First-principles data

Q: What does DFT-HSE06 give for La4BiS7 (#115) (at 1 GPa)?
A: The theoretical E_gap is 0.00 eV.

Task: estimate the optPBE-vdW result for Mo4Ir3Ni3 (#156).
Answer: theoretical E_gap 0.00 eV

Q: What does DD-RSH-CAM give for Al4P3As (#160) (lattice fixed to that of Ga4P3As)?
A: The theoretical E_gap is 2.32 eV.

Q: What does TPSSh give for C22H17N (C2) (at 4 GPa)?
A: The theoretical E_gap is 3.37 eV.

Q: What does PBEsol+DMFT give for CrAg5 (#12)?
A: The theoretical E_gap is 0.00 eV.

Q: What does DFT-r2SCAN give for Hf2MnCo3 (#166)?
A: The theoretical E_gap is 0.00 eV.

Q: What does DFT-HSE06 give for In5AlGa2PAs7 (#6) ((100) plane strained biaxially by -4.5%)?
A: The theoretical E_gap is 0.83 eV.

Task: estimate the DFT-r2SCAN result for AuBiTe (C2/c).
Answer: theoretical E_gap 0.21 eV

Task: estimate the rVV10 result for CSe2 (Pa-3) (at 1 GPa).
Answer: theoretical E_gap 1.97 eV

Q: What does DFT-HSE06 give for Ta3Cr4 (I4/mmm) (on the lattice of Ta3Nb4)?
A: The theoretical E_gap is 0.00 eV.

Task: estimate the PBEsol+DMFT result for YNiGeSi (#63).
Answer: theoretical E_gap 0.00 eV

Task: estimate the DFT-HSE06 result for Cd4Sn4Se7Te (#25).
Answer: theoretical E_gap 0.22 eV